C-type GaP3O9 was studied in r2SCAN shifted to the HSE06 gap, where its refractive index at 589 nm (along b) equals 1.61, its refractive index at 589 nm (at 60° from a) equals 1.62 and its refractive index at 589 nm (at 23° from c) equals 1.63. Within r2SCAN+rVV10 shifted to the HSE06 gap, KSrInCl6 (No. 163) is found to have a refractive index at 589 nm (across c) of 1.68 and a refractive index at 589 nm (along c) of 1.67. Within r2SCAN shifted to the HSE06 gap+SOC, CsP2IO8 (No. 12) is found to have a refractive index at 589 nm (at 32° from a) of 1.89, a refractive index at 589 nm (along b) of 1.99 and a refractive index at 589 nm (at 25° from c) of 2.01. Mg2CoF6 (No. 146) was studied in r2SCAN+U shifted to the HSE06 gap, where its refractive index at 589 nm (across c) equals 1.42 and its refractive index at 589 nm (along c) equals 1.41. CsPbPdCl6 (No. 5) was studied in r2SCAN+rVV10 shifted to the HSE06 gap, where its refractive index at 589 nm (at 8° from c) equals 2.05, its refractive index at 589 nm (along b) equals 2.08 and its refractive index at 589 nm (nearly perpendicular to the bc plane) equals 2.09. LiP5 (No. 33) was studied in r2SCAN shifted to the HSE06 gap, where its refractive index at 589 nm (along a) equals 3.55, its refractive index at 589 nm (along b) equals 3.43 and its refractive index at 589 nm (along c) equals 3.52. Li2CaNb2O7 (No. 44) was studied in r2SCAN shifted to the HSE06 gap, where its refractive index at 589 nm (along a) equals 2.12, its refractive index at 589 nm (along b) equals 2.15 and its refractive index at 589 nm (along c) equals 2.08. Within r2SCAN shifted to the HSE06 gap+SOC, Cs3Pb2I2Cl5 (No. 139) is found to have a refractive index at 589 nm (across c) of 2.10 and a refractive index at 589 nm (along c) of 2.25. C24H20Br2O6 (No. 2) was studied in r2SCAN+rVV10 shifted to the HSE06 gap, where its refractive index at 589 nm (at 37° from c) equals 1.70, its refractive index at 589 nm (at 40° from b) equals 2.04 and its refractive index at 589 nm (at 33° from a) equals 2.17. YAl3C3 (P63/mmc) was studied in r2SCAN shifted to the HSE06 gap, where its refractive index at 589 nm (across c) equals 3.47 and its refractive index at 589 nm (along c) equals 4.20. RbBS3 (P21/c) was studied in r2SCAN shifted to the HSE06 gap, where its refractive index at 589 nm (along a) equals 1.94, its refractive index at 589 nm (along b) equals 1.99 and its refractive index at 589 nm (perpendicular to the ab plane) equals 2.24. BaWN3 (No. 12) was studied in r2SCAN shifted to the HSE06 gap, where its refractive index at 589 nm (at 28° from c) equals 2.75, its refractive index at 589 nm (along b) equals 3.45 and its refractive index at 589 nm (at 13° from a) equals 4.14.